{"compound": "PbCdSe₂", "space_group": "R-3m", "method": "DFT-PBEsol", "remark": "doubtful: the gap is so narrow that the bands may be inverted", "hole effective mass (harmonic mean over directions) [m_e]": 0.410}
{"compound": "AlSi₃C₃N", "space_group": "Pm", "system": "cell parameters taken from GaSi₃C₃N", "method": "DFT-r2SCAN", "nearest-neighbor distance averaged over all atoms [Å]": 1.866, "mean bond length between the Al site and its 4 nearest neighbours [Å]": 1.970}
{"compound": "Li₂CdI₄", "space_group": "P-42m", "system": "biaxial ε∥ = -1.2%, (001) plane", "method": "DFT-PBEsol", "ΔE vs. the undeformed cell [meV atom⁻¹]": 0.393, "average in-plane stress (tensile positive) [GPa]": -0.136}
{"compound": "Cs₂H₂FCl₃", "space_group": "Fmm2", "system": "+1.2% uniaxial strain parallel to [100]", "method": "M06-SX", "computed band gap [eV]": 6.10}
{"compound": "MnGaSn", "space_group": "I4mm", "method": "DFT-r2SCAN", "volume [A^3/atom]": 18.5}
{"compound": "Na₃AgI₃Br", "space_group": "Pm-3m", "method": "WC", "electron effective mass [m_e]": 0.21}
{"compound": "ZnAlBO₄", "space_group": "I-4", "system": "+1.6% (001) biaxial strain, out-of-plane dimension fixed", "method": "r2SCAN+D4", "lowest q = 0 optical phonon frequency ν_opt (minus sign if imaginary) [1/cm]": 177.3, "average high-frequency dielectric constant": 2.981, "directionally averaged long-wavelength refractive index": 1.726, "birefringence n∥ − n⊥ relative to the optic axis": -0.011}
{"compound": "RbTaF3", "space_group": "Pm-3m", "system": "-1.5% biaxial strain in the (001) plane", "method": "DFT-r2SCAN", "volume [A^3/atom]": 15.8}
{"compound": "CrPb₂", "space_group": "P6₄22", "method": "LAK", "remark": "doubtful", "density of states within about 0.2 eV of the Fermi energy [states/eV per atom]": 0.472}
{"compound": "TlMgZnBO₃Br₂", "space_group": "R3", "method": "SevenNet-l3i5 (machine-learned potential)", "remark": "without LO-TO splitting", "maximum zone-center phonon frequency (no LO-TO splitting) [1/cm]": 1208}
{"compound": "La₃CuSnSe₇", "space_group": "P6₃", "system": "-3% uniaxial strain parallel to [11-20]", "method": "DFT-r2SCAN", "ΔE vs. the undeformed cell [meV atom⁻¹]": 4.209, "uniaxial stress (+ tensile, − compressive) [GPa]": -1.572}
{"compound": "TaVGa", "space_group": "Imma", "system": "biaxial ε∥ = +1%, (100) plane", "method": "LDA (VWN)", "density of states within about 0.2 eV of the Fermi energy [states/eV per atom]": 0.766}
{"compound": "Ti₂Ge", "space_group": "I4/mmm", "method": "vdW-DF2", "density of states within about 0.2 eV of the Fermi energy [states/eV per atom]": 1.110, "structural energy difference relative to the P-62m form [meV atom⁻¹]": 13.97}
{"compound": "MgBeSi₂As₄", "space_group": "I-4", "method": "DFT-PBEsol", "Debye temperature ΘD from the average sound velocity [K]": 379.5}
{"compound": "KBeN", "space_group": "Cmce", "method": "DFT-r2SCAN", "volume [A^3/atom]": 13.6}
{"compound": "Au₂Ga₂S₃Se", "space_group": "R3m", "method": "vdW-DF3-opt2", "density of states within about 0.2 eV of the Fermi energy [states/eV per atom]": 0.326}